DFT results

PbMgSSe (space group R3m), (11-20) surface, 6.0 Å film by optB88-vdW (remark: doubtful: it includes the strain energy of another functional's geometry) => γ_surf 0.71 J m⁻²
HfPtS₄ (space group P2/m, No. 10), sheet, 1-layer by r2SCAN+D3(BJ) (remark: doubtful: the cell's symmetry or starting geometry may have kept it from a lower structure) => theoretical band gap 1.13 eV
Li₄NH (lithium nitride hydride), (001) film, ~10 Å thick, outermost Li replaced by Cu by DFT (PBEsol) => theoretical band gap 0.59 eV
Sn₄Pb₃GeSe₈, sheet by DFT (LDA) (remark: doubtful) => enthalpy of formation -0.31 eV atom⁻¹
In₄TeSe₂S, sheet by revPBE+D3(BJ) (remark: doubtful) => VBM depth below vacuum 5.58 eV
Sn₃PbSeS₃ (space group P4/mmm, No. 123) by PET-OMat-S (machine-learned potential) => shear modulus (VRH average) 24.63 GPa, Hill-averaged Young's modulus 63.97 GPa, maximum phonon frequency at Γ (simulation cell) 122.7 1/cm, isotropic Poisson ratio (VRH) 0.298, longitudinal sound velocity v_l (polycrystalline) 3.833 km s⁻¹, v_t (polycrystal) 2.055 km s⁻¹
Bi₅SbTe₆ (space group P3m1, No. 156), neutral V_{Bi} (site 2 of 5), supercell size: 36 atoms by revPBE+D3(BJ) (remark: doubtful: the moment doesn't fit the electron count, so bands are partly filled on this k-mesh) => total spin magnetic moment of the cell 0.768 μ_B, largest on-site spin moment 0.078 μ_B
Nb₂CN(101̄0) (space group R3̄m, No. 166), thickness t = 3.6 Å by PET-OMat-S (machine-learned potential) => γ_surf 2.21 J m⁻²
RuMo(112̄0) (space group R3̄m, No. 166), thickness t = 9.7 Å by DFT (PBEsol) => work function φ 4.00 eV
TaNbAs₂P₂ (space group Cm, No. 8) by PET-MAD-S 1.6 (machine-learned potential) => enthalpy of formation -0.65 eV atom⁻¹
zinc-blende cadmium monosulfide(110) (space group F4̄3m, No. 216), thickness t = 4.2 Å by PBE0@PBE => theoretical minimum direct band gap 3.765 eV; vs expt.: bulk CdS (sphalerite, F-43m): band gap 2.42 eV (298 K)
La₂Sn(101̄0) (space group P6₃/mmc, No. 194), thickness t = 19.7 Å by DFT (PBE) => work function φ 3.19 eV
Ag₂GeS₃(100) (space group Cmc2₁, No. 36), thickness t = 17.5 Å by DFT (LDA) => VBM depth below vacuum 5.71 eV
1T-zirconium(IV) telluride, Sb_{Te}, substituted fraction x = 1/18 by r2SCAN+D3(BJ) => substitutional energy 1.43 eV
rock-salt tantalum(IV) carbide (space group Fm3̄m, No. 225), neutral V_{Ta}, 32-atom cell, Ta-rich growth conditions by PET-MAD-S 1.6 (machine-learned potential) => defect formation energy 3.77 eV
Zn₂NCl(010) (space group Pna2₁, No. 33), thickness t = 10.9 Å by PBE+D3 => conduction band minimum below the vacuum level 4.05 eV